DFT results

orthorhombic TmPt4 in No. 74 by r2SCAN meta-GGA -> bulk modulus K 204 GPa
KPt4Zn2 in P4/mmm by r2SCAN meta-GGA -> bulk modulus K 75 GPa
tetragonal Ti9Ni2Ru18B8 in No. 127 by r2SCAN meta-GGA -> bulk modulus K 260 GPa
trigonal La2AsO2 in No. 164 by r2SCAN meta-GGA -> bulk modulus K 91 GPa
hexagonal Mg3CdTe4 in No. 194 by r2SCAN+rVV10 -> bulk modulus K 53 GPa
triclinic Pb2TiOF6 in No. 1 by r2SCAN meta-GGA -> bulk modulus K 44 GPa
rhombohedral Y6IrO12 in No. 148 by r2SCAN meta-GGA -> bulk modulus K 155 GPa
Sn5As6 in P-3m1 by r2SCAN meta-GGA -> bulk modulus K 38 GPa
L12 Ni3Cu by r2SCAN meta-GGA -> bulk modulus K 206 GPa
tetragonal Ni2CuZn2Ga in No. 123 by r2SCAN meta-GGA -> bulk modulus K 157 GPa
rhombohedral Mg2NCl in No. 166 by r2SCAN meta-GGA -> bulk modulus K 89 GPa
Ni18ThO20 in P4/nmm by r2SCAN+U -> bulk modulus K 202 GPa